Calculated properties

LAK on r2SCAN geometries predicts that a Ga atom (bonded to 5 O; 3.54 Å from the defect) at an O vacancy holding two H (charge 0; as two H on metals; the missing O was bonded to 3 Ga; nearest metals Ga at 1.7 Å, Ga at 1.9 Å, Ga at 2.1 Å, Ga at 2.9 Å and Ga at 3.2 Å) in amorphous Ga2O3 (remark: such values missed their lab check; a learned potential made the glass) has a C_Q(⁷¹Ga) of -18.2 MHz. r2SCAN with semicore states predicts that a Ga atom (bonded to 4 O at 1.84 to 1.87 Å) in low-density amorphous InGaZnO4 (5.53 g/cm³) (quenched, defect-free, sample ID 2) (remark: such values missed their lab check; a learned potential made the glass) has a C_Q(⁷¹Ga) of -11.6 MHz. LAK on r2SCAN geometries gives a Ga atom (bonded to 4 O; 3.41 Å from the defect) at an O vacancy holding one H (charge -1; as H on metal; the missing O was bonded to 3 Ga; nearest metals Ga at 1.6 Å, Ga at 1.8 Å, Ga at 2.1 Å, Ga at 3.4 Å and Ga at 3.6 Å) in amorphous indium gallium zinc oxide with an atomic ratio of In:Ga:Zn = 1:3:2 (remark: such values missed their lab check; a learned potential made the glass; metals trap two of the electrons, and in HSE06 such forms are almost never as stable as charge +1) a C_Q(⁷¹Ga) of 32.4 MHz. LAK on r2SCAN geometries predicts that a Ga atom (bonded to 4 O at 1.83 to 1.89 Å) in amorphous In-Ga oxide (In:Ga = 1:1) (defect-free, quenched sample 3) (remark: such values missed their lab check; a learned potential made the glass) has a C_Q(⁷¹Ga) of 18.7 MHz. LAK on r2SCAN geometries predicts that a Ga atom (bonded to 4 O; 2.90 Å from the defect) at interstitial H (charge +1; as a hydroxyl; nearest metals Ga at 2.4 Å, Zn at 2.5 Å, Zn at 2.6 Å, Zn at 2.8 Å and Ga at 2.9 Å) in amorphous indium gallium zinc oxide with an atomic ratio of In:Ga:Zn = 1:1:2 (remark: such values missed their lab check; a learned potential made the glass) has a C_Q(⁷¹Ga) of 16.7 MHz. LAK on r2SCAN geometries gives a Ga atom (bonded to 4 O; 3.97 Å from the defect) at an O vacancy holding two H (charge 0; as two H on metals; the missing O was bonded to 3 Ga; nearest metals Ga at 1.9 Å, Ga at 2.0 Å, Ga at 2.4 Å, Ga at 3.3 Å and Ga at 3.4 Å) in amorphous Ga-Zn-O with Ga:Zn = 2:1 (remark: such values missed their lab check; a learned potential made the glass) a C_Q(⁷¹Ga) of -24.4 MHz. LAK on r2SCAN geometries gives a Ga atom (bonded to 4 O; 3.35 Å from the defect) at an O vacancy (charge +2; the missing O was bonded to 3 In; nearest metals In at 2.3 Å, In at 2.5 Å, In at 2.7 Å, Ga at 3.3 Å and Ga at 3.9 Å) in amorphous indium gallium zinc oxide with an atomic ratio of In:Ga:Zn = 1:2:1 (remark: such values missed their lab check; a learned potential made the glass; the sign means little, as η is near 1) a C_Q(⁷¹Ga) of 10.2 MHz. HSE06 on r2SCAN geometries predicts that a Ga atom (bonded to 4 O; 3.17 Å from the defect) at an O vacancy (charge +2; the missing O was bonded to 1 In and 2 Zn; nearest metals In at 2.3 Å, Zn at 2.6 Å, Zn at 2.9 Å, Zn at 2.9 Å and Zn at 3.1 Å) in amorphous In-Ga-Zn oxide (In:Ga:Zn = 1:3:6) (remark: such values missed their lab check; a learned potential made the glass) has a C_Q(⁷¹Ga) of -15.6 MHz. LAK on r2SCAN geometries gives a Ga atom (bonded to 4 O; 2.90 Å from the defect) at an O vacancy holding one H (charge -1; as H on metal; the missing O was bonded to 1 In and 2 Ga; nearest metals Ga at 1.8 Å, In at 2.0 Å, Ga at 2.7 Å, Ga at 3.0 Å and Ga at 3.5 Å) in amorphous In-Ga-O with In:Ga = 3:1 (remark: such values missed their lab check; a learned potential made the glass; it may ionize in a larger cell; metals trap two of the electrons, and in HSE06 such forms are almost never as stable as charge +1; the sign means little, as η is near 1) a C_Q(⁷¹Ga) of -10.9 MHz. r²SCAN predicts that a Ga atom (bonded to 5 O at 1.85 to 2.02 Å) in amorphous indium gallium zinc oxide with an atomic ratio of In:Ga:Zn = 2:3:1 (quenched, defect-free, sample ID 2) (remark: such values missed their lab check; a learned potential made the glass; the sign means little, as η is near 1) has a C_Q(⁷¹Ga) of -17.5 MHz and an asymmetry parameter η of the electric field gradient tensor of 0.90. HSE06 on r2SCAN geometries gives a Ga atom (bonded to 5 O; 3.87 Å from the defect) at an O vacancy holding one H (charge +1; as H on metal; the missing O was bonded to 2 Ga and 1 Zn; nearest metals Ga at 1.9 Å, Ga at 2.0 Å, Ga at 3.2 Å, Ga at 3.3 Å and Zn at 3.5 Å) in amorphous Ga-Zn-O with Ga:Zn = 5:1 (remark: such values missed their lab check; a learned potential made the glass) a C_Q(⁷¹Ga) of 8.1 MHz. r²SCAN gives a Ga atom (with a share of the trapped electrons; neighbours O at 1.84, 1.87 and 1.93 Å; nearest metal Ga at 2.43 Å; 4.58 Å from the defect) at an O vacancy holding one H (charge -1; as H on metal; the missing O was bonded to 3 Ga; nearest metals Ga at 1.9 Å, Ga at 2.0 Å, Ga at 2.6 Å, Ga at 3.2 Å and Ga at 3.4 Å) in amorphous In-Ga-O with In:Ga = 1:5 (remark: such values missed their lab check; a learned potential made the glass; metals trap two of the electrons, and in HSE06 such forms are almost never as stable as charge +1) a C_Q(⁷¹Ga) of 21.2 MHz and an asymmetry parameter η of the electric field gradient tensor of 0.60. HSE06 on r2SCAN geometries predicts that a Ga atom (bonded to 4 O; 2.59 Å from the defect) at interstitial H (charge +1; as a hydroxyl; nearest metals In at 2.6 Å, Ga at 2.6 Å, In at 2.6 Å, Ga at 2.6 Å and In at 2.9 Å) in amorphous indium gallium zinc oxide with an atomic ratio of In:Ga:Zn = 2:1:1 (remark: such values missed their lab check; a learned potential made the glass; includes a lasting rearrangement of the glass) has a C_Q(⁷¹Ga) of -15.1 MHz. HSE06 on r2SCAN geometries predicts that a Ga atom (bonded to 4 O; 2.82 Å from the defect) at interstitial H (charge +1; as a hydroxyl; nearest metals In at 2.4 Å, Ga at 2.5 Å, Ga at 2.6 Å, Ga at 2.8 Å and Ga at 3.0 Å) in amorphous indium gallium zinc oxide with an atomic ratio of In:Ga:Zn = 1:4:1 (remark: such values missed their lab check; a learned potential made the glass) has a C_Q(⁷¹Ga) of -18.1 MHz. r²SCAN gives a Ga atom (bonded to 5 O; 2.50 Å from the defect) at interstitial H (charge -1; as a hydroxyl; nearest metals In at 2.5 Å, Ga at 2.5 Å, In at 2.6 Å, In at 2.6 Å and In at 2.9 Å) in amorphous In-Ga-O with In:Ga = 2:1 (remark: such values missed their lab check; a learned potential made the glass; it may ionize in a larger cell; metals trap two of the electrons, and in HSE06 such forms are almost never as stable as charge +1; includes a lasting rearrangement of the glass) a C_Q(⁷¹Ga) of 20.2 MHz and an asymmetry parameter η of the electric field gradient tensor of 0.28. r²SCAN gives a Ga atom (bonded to 5 O; 2.71 Å from the defect) at an O vacancy holding two H (charge 0; as two H on metals; the missing O was bonded to 2 In and 1 Zn; nearest metals In at 2.0 Å, Zn at 2.3 Å, In at 2.4 Å, Ga at 2.8 Å and Ga at 3.4 Å) in amorphous indium gallium zinc oxide with an atomic ratio of In:Ga:Zn = 3:2:1 (remark: such values missed their lab check; a learned potential made the glass) a C_Q(⁷¹Ga) of -24.9 MHz and an asymmetry parameter η of the electric field gradient tensor of 0.65.